Simulation summary

Q: What does HISS give for MgSe3TeZn3 (Pmm2, #25)?
A: The electron band mass is 0.16 m₀.

Task: estimate the mBJ result for CdGaSSb (R3m, #160).
Answer: electron band mass 0.16 m₀

Task: estimate the r²SCAN+SOC result for F5GaRb2 (P4/mmm, #123).
Answer: electron band mass 0.57 m₀

Task: estimate the HISS result for CdSe3Te2Zn4 (R3m, #160).
Answer: electron band mass 0.14 m₀

Task: estimate the GGA-PBEsol result for AlIn2LuS4Se2 (P1, #1).
Answer: electron band mass 0.18 m₀

Task: estimate the GGA-PBEsol result for HfS4Sr2 (I4/mmm, #139) (remark: doubtful).
Answer: electron band mass 0.22 m₀

Task: estimate the PBEsol+D3 result for Al2Ba2O5 (I-42m, #121).
Answer: electron band mass 0.54 m₀

Task: estimate the rVV10 result for S2SeTeZn4 (Pmm2, #25).
Answer: electron band mass 0.30 m₀

Task: estimate the GGA-PBEsol result for ordered Hf0.75Zr0.25O2 (Pm, #6).
Answer: electron band mass 0.89 m₀

Task: estimate the GGA-PBEsol result for Na2YScTe4 (P2/m) (remark: doubtful).
Answer: electron band mass 0.52 m₀

Q: What does r2SCAN meta-GGA give for Ge2SSn2Te3 (R3m, #160)?
A: The electron band mass is 0.26 m₀.

Task: estimate the v2-sregTM result for InN4ScY2 (Cmmm, #65).
Answer: electron band mass 0.29 m₀

Q: What does r²SCAN+D3(BJ)-ATM give for C2CsF2O6Rb5 (Pm, #6)?
A: The electron band mass is 0.55 m₀.

Task: estimate the PBEsol+D3(BJ) result for Al2AsGaP2 (I-4m2, #119) (remark: doubtful).
Answer: electron band mass 0.32 m₀

Task: estimate the GGA-PBEsol result for Br4ORbTa (C2, #5) (remark: doubtful).
Answer: electron band mass 1.16 m₀

Q: What does GGA-PBEsol give for Ge2HfO8Sn (Pmmm, #47)?
A: The electron band mass is 0.26 m₀.

Q: What does r²SCAN-L give for ordered Mg0.5Hg0.5Te (C2/m, #12) (remark: doubtful: the gap is so narrow that the bands may be inverted)?
A: The electron band mass is 0.27 m₀.

Q: What does HSE06 hybrid DFT give for LiNSeSr2 (P4/mmm, #123)?
A: The electron band mass is 0.27 m₀.

Q: What does HISS+SOC give for AlAs2GaIn2Sb2 (P1, #1)?
A: The electron band mass is 0.07 m₀.

Q: What does GGA-PBEsol give for CaSrNF (R3m)?
A: The electron band mass is 0.35 m₀.

Task: estimate the HLE16 result for Li2PbSSe2 (Cmc21).
Answer: electron band mass 1.61 m₀

Q: What does r2SCAN meta-GGA give for LiNaRb2Se2 (P-4m2, #115)?
A: The electron band mass is 0.27 m₀.

Q: What does GGA-PBEsol give for CdCsKO2 (C2/m, #12)?
A: The electron band mass is 0.30 m₀.

Task: estimate the DFT-LDA result for GaIn3Sb4Se4 (Cm, #8).
Answer: electron band mass 0.38 m₀

Task: estimate the r²SCAN+SOC result for LaAgSeS (P3m1).
Answer: electron band mass 0.49 m₀

Task: estimate the GGA-PBEsol result for Ga2N5Y3 (R3m, #160).
Answer: electron band mass 0.17 m₀

Task: estimate the r2SCAN meta-GGA result for Hg2PbTe4Zn (P-4m2, #115).
Answer: electron band mass 0.16 m₀

Q: What does r2SCAN meta-GGA give for AlGaN5Y3 (R3m, #160)?
A: The electron band mass is 0.24 m₀.

Q: What does rMS-RPBEl give for BiLaLi2Te4 (P2/m, #10)?
A: The electron band mass is 0.26 m₀.

Task: estimate the GGA-PBEsol result for Ba4I5P (C2/m, #12) (remark: doubtful).
Answer: electron band mass 0.51 m₀

Q: What does GGA-PBEsol give for Cd3Mg2Te6Zn (P-4m2, #115)?
A: The electron band mass is 0.10 m₀.

Task: estimate the HISS result for Cd6SSe2Te3 (Pm, #6).
Answer: electron band mass 0.13 m₀